DFT results

hcp Ca (P63/mmc), (0001) surface, 16.0 Å film by optB86b-vdW => density of states within about 0.2 eV of the Fermi level 1.415 states/eV per atom
Hf<sub>4</sub>Cu<sub>4</sub>Ge<sub>2</sub>Si<sub>2</sub>BiSb<sub>3</sub> (Fmm2) by LDA+SOC (remark: doubtful: it includes the strain energy of another functional's geometry) => energy of mixing from Hf2Cu2GeSiSb2 and Hf2Cu2GeSiBi2 in the P-4m2 structure 2.009 meV/atom
CdSb<sub>2</sub> (P-3m1) by OFR2 => theoretical band gap 0.00 eV
Zr<sub>3</sub>HfN<sub>2</sub> (Cmmm) by HSE06 => density of states within about 0.4 eV of the Fermi level 0.343 states/eV per atom
Mo<sub>3</sub>TaS<sub>4</sub>Se<sub>4</sub> (P1), P on the Se site (site 3 of 4), 1/8 substitution by BEEF-vdW (remark: doubtful: it includes the strain energy of another functional's geometry) => substitution energy 1.23 eV
ZrMn6GaSn5 (P-6m2), neutral Sn vacancy (site 1 of 4), 39-atom cell by r²SCAN+rVV10 (remark: doubtful) => net spin moment of the cell 61.97 μB
GaInN<sub>2</sub> (Amm2), neutral N monovacancy (site 4 of 5), 32-atom cell, chemical potentials of the pure elements by PET-OMat-S (machine-learned potential) => formation energy 2.08 eV
CuKTe(11-20) (P-6m2), 11.0-Å-thick slab by LDA (remark: doubtful: it includes the strain energy of another functional's geometry) => surface energy 0.46 J/m2
La3PAs2 (Immm), (100) surface, 8.6 Å film by PBEsol => surface energy 1.21 J/m2
Zn<sub>5</sub>SSe<sub>2</sub>Te<sub>2</sub>(100) (I-4m2), 4.1-Å-thick slab by HSE06 => electron affinity 3.04 eV
VTiAs(101) (P4/nmm), 9.5-Å-thick slab by PBEsol+DMFT => theoretical band gap 0.00 eV
PdMo<sub>2</sub>V<sub>3</sub> (P4/mmm), Fe on the vanadium site (next to 4 Mo, 4 Pd and 6 V), 1/12 substitution by r2SCAN (remark: doubtful: the cells may be in different spin or electronic states, so their differences needn't come from the stated change) => substitution energy 0.16 eV